Calculated properties

With PBEsol on HSE06 geometries, we obtain for the Ga_As–Si_As complex in zinc-blende gallium monoarsenide (charge 0, spin 1/2, about C1 symmetry, nucleus: Ga with 1 Ga at 2.39 Å and 3 As at 2.43 to 2.49 Å, 2.39 Å from the atom with the most spin) (remark: sensitive to the k-mesh) a spin-up minus spin-down electron count in the atom's Voronoi cell of 0.003 electrons.
With DD-PBE0 on HSE06 geometries, we obtain for Nb on Si's site in 4H-SiC in P63mc (4H polytype, charge -1, spin 1, on the quasi-cubic site of Si, about C3v symmetry, nucleus: Si with 4 C at 1.85 to 1.91 Å, 3.3 Å from the atom with the most spin, mean of 3 alike) a spin-up minus spin-down electron count in the atom's Voronoi cell of 0.019 electrons.
Calculations on B on C's site next to interstitial C in C in Fd-3m (charge 0, spin 1/2, about Cs symmetry, nucleus: C with 3 C at 1.53 to 1.55 Å and 1 B at 1.57 Å, 2.29 Å from the atom with the most spin, mean of 2 alike) with r²SCAN on HSE06 geometries yield a spin-up minus spin-down electron count in the atom's Voronoi cell of 0.033 electrons.
With r²SCAN on HSE06 geometries, we obtain for Y on Zr's site next to a vacancy of O in HfZrO4 in Pc (polar orthorhombic phase, Hf and Zr in alternate (001) planes, charge +2, spin 1/2, on the O site with 1 Hf and 2 Zr at a mean 2.11 Å, about C1 symmetry, nucleus: Y with 7 O at 2.18 to 2.79 Å, part of the defect, 2.35 Å from the atom with the most spin) a spin-up minus spin-down electron count in the atom's Voronoi cell of -0.001 electrons.
Calculations on F on N's site next to F on N's site in wurtzite GaN in P63mc (charge +1, spin 1/2, about C1 symmetry, nucleus: F with 2 Ga at 1.88 to 2.11 Å, part of the defect, 2.91 Å from the atom with the most spin) with HSE06 (remark: this charge is never the stable one) yield a spin-up minus spin-down electron count in the atom's Voronoi cell of 0.030 electrons, a local s-channel spin population (PAW-sphere projection) of 0.001 electrons and a p-orbital spin population in the atom's PAW sphere of 0.010 electrons.
With DD-PBE0 on HSE06 geometries, we obtain for In_Sn in cassiterite (tin(IV) oxide) (charge 0, spin 1/2, about Cs symmetry, nucleus: Sn with 6 O at 2.01 to 2.17 Å, 2.17 Å from the atom with the most spin) a spin-up minus spin-down electron count in the atom's Voronoi cell of -0.006 electrons.
With r²SCAN on HSE06 geometries, we obtain for the Lu_Hf–Sc_Hf complex in monoclinic hafnium dioxide (charge -1, spin 1/2, about C1 symmetry, nucleus: Sc with 7 O at 2.06 to 2.25 Å, part of the defect, 2.1 Å from the atom with the most spin) (remark: this charge is never the stable one) a spin-up minus spin-down electron count in the atom's Voronoi cell of -0.015 electrons.
Calculations on the Au_Si–Sb_Si complex in diamond cubic elemental silicon in Fd-3m, cubic (charge 0, spin 1, about C3v symmetry, nucleus: Au with 3 Si at 2.39 to 2.40 Å and 1 Sb at 2.62 Å, part of the defect and with the most spin) with DD-PBE0 on HSE06 geometries (remark: the ground state is unsure) yield a spin-up minus spin-down electron count in the atom's Voronoi cell of 0.342 electrons.
With r²SCAN on HSE06 geometries, we obtain for Ir_i in beta-trisilicon tetranitride (charge +2, spin 1/2, about Ci symmetry, nucleus: Si with 4 N at 1.72 to 1.81 Å, 3.45 Å from the atom with the most spin, mean of 2 alike) a spin-up minus spin-down electron count in the atom's Voronoi cell of 0.000 electrons.
Calculations on the S_O–Zn_Ga complex in β-gallia in C2/m, monoclinic (charge 0, spin 1/2, on the Ga site with 4 O at a mean 1.84 Å and the O site with 3 Ga at a mean 1.91 Å, about Cs symmetry, nucleus: Ga with 5 O at 1.94 to 2.12 Å and 1 S at 2.32 Å, 2.32 Å from the atom with the most spin, mean of 2 alike) with PBEsol on HSE06 geometries (remark: this charge is never the stable one) yield a spin-up minus spin-down electron count in the atom's Voronoi cell of -0.001 electrons.
Calculations on N on O's site next to Si on Hf's site in HfSiO4 in I41/amd (charge -2, spin 1/2, about C1 symmetry, nucleus: Si with 1 N at 1.68 Å and 2 O at 1.77 to 1.79 Å, part of the defect and with the most spin) with PBEsol on HSE06 geometries yield a spin-up minus spin-down electron count in the atom's Voronoi cell of 0.585 electrons.
Calculations on Os_Si in α-quartz silicon(IV) oxide (charge -1, spin 3/2, about C2 symmetry, nucleus: Si with 4 O at 1.60 to 1.62 Å, 3.03 Å from the atom with the most spin, mean of 2 alike) with PBEsol on HSE06 geometries yield a spin-up minus spin-down electron count in the atom's Voronoi cell of 0.011 electrons.
Calculations on the Cl_O–Ga_Zr complex in monoclinic zirconium oxide in P21/c, monoclinic (charge -1, spin 1/2, on the O site with 3 Zr at a mean 2.09 Å, about C1 symmetry, nucleus: Ga with 5 O at 1.90 to 2.11 Å and 1 Cl at 2.34 Å, part of the defect, 4.63 Å from the atom with the most spin) with PBEsol on HSE06 geometries (remark: this charge is never the stable one) yield a spin-up minus spin-down electron count in the atom's Voronoi cell of 0.001 electrons.
Calculations on the La_Al–Zn_Al complex in alpha-aluminium oxide (charge 0, spin 1/2, about C1 symmetry, nucleus: Al with 6 O at 1.80 to 1.98 Å, 1.97 Å from the atom with the most spin) with HSE06 yield a spin-up minus spin-down electron count in the atom's Voronoi cell of -0.008 electrons, a local s-channel spin population (PAW-sphere projection) of -0.002 electrons, a p-orbital spin population in the atom's PAW sphere of -0.004 electrons and a Nd↑ − Nd↓ in the atom's PAW sphere of -0.002 electrons.
With DD-PBE0 on HSE06 geometries, we obtain for Ni_Ti in antiferrodistortive strontium titanium oxide (charge -2, spin 1, about C4h symmetry, nucleus: Ti with 6 O at 1.82 to 2.05 Å, 3.85 Å from the atom with the most spin, mean of 6 alike) (remark: some of the distortion may be the host's own) a spin-up minus spin-down electron count in the atom's Voronoi cell of 0.011 electrons.
With r²SCAN on HSE06 geometries, we obtain for Cr on Ti's site in rutile TiO2 in P42/mnm (charge -1, spin 3/2, about D2h symmetry, nucleus: Ti with 6 O at 1.93 to 2.02 Å, 3.54 Å from the atom with the most spin, mean of 4 alike) a spin-up minus spin-down electron count in the atom's Voronoi cell of 0.015 electrons.
Calculations on Cu on Ga's site in zinc-blende GaP in F-43m (charge 0, spin 1, about C3v symmetry, nucleus: P with 1 Cu at 2.27 Å and 3 Ga at 2.34 Å, 2.27 Å from the atom with the most spin) with r²SCAN on HSE06 geometries (remark: sensitive to the k-mesh) yield a spin-up minus spin-down electron count in the atom's Voronoi cell of 0.042 electrons.
Calculations on Co_Y in cubic yttrium(III) oxide (charge -2, spin 1, on the Y site with 6 O at a mean 2.28 Å, about C1 symmetry, nucleus: Y with 6 O at 2.23 to 2.34 Å, 3.28 Å from the atom with the most spin) with HSE06 yield a spin-up minus spin-down electron count in the atom's Voronoi cell of -0.038 electrons, a local s-channel spin population (PAW-sphere projection) of -0.002 electrons, a p-orbital spin population in the atom's PAW sphere of -0.006 electrons, a Nd↑ − Nd↓ in the atom's PAW sphere of -0.021 electrons and a f-projected spin magnetization within the atom's PAW sphere of -0.001 electrons.
With HSE06, we obtain for the In_Ge–V_Ge complex in diamond-cubic germanium (at the measured lattice, charge -2, spin 1/2, about C2h symmetry, nucleus: Ge with 4 Ge at 2.44 to 2.45 Å, 4.13 Å from the atom with the most spin, mean of 4 alike, the lower in isotropic coupling's size of 2 such) (remark: probably depends on the cell's size; sensitive to the k-mesh) a spin-up minus spin-down electron count in the atom's Voronoi cell of 0.020 electrons, a local s-channel spin population (PAW-sphere projection) of 0.001 electrons, a p-orbital spin population in the atom's PAW sphere of 0.012 electrons and a Nd↑ − Nd↓ in the atom's PAW sphere of 0.001 electrons.
With DD-PBE0 on HSE06 geometries, we obtain for the Sn_Ge–V_Si complex in zinc-blende SiGe (an ordered alloy, charge 0, spin 1, about C3v symmetry, nucleus: Sn with 3 Si at 2.69 to 2.70 Å, part of the defect, 3.12 Å from the atom with the most spin) (remark: the ground state is unsure; probably depends on the cell's size) a spin-up minus spin-down electron count in the atom's Voronoi cell of 0.007 electrons.
Calculations on the Li_Al–V_N complex in w-aluminium nitride (charge -2, spin 1/2, about Cs symmetry, nucleus: N with 4 Al at 1.88 to 1.90 Å, 1.9 Å from the atom with the most spin) with r²SCAN on HSE06 geometries yield a spin-up minus spin-down electron count in the atom's Voronoi cell of 0.035 electrons.